DFT results

crystal  symmetry  theory  result
HfNb7N8  P2/m  PBEsol  crystal density 9.194 g/cm³; average nearest-neighbor distance 2.166 Å; a-axis length 5.405 Å; cell parameter along the b axis 3.098 Å; cell parameter along the c axis 10.29 Å; conventional unit cell angle β 99.69 deg
In3Ga4AlTe8  P3m1  r²SCAN+D3(BJ)  directionally averaged hole effective mass (harmonic mean) 0.203 m_0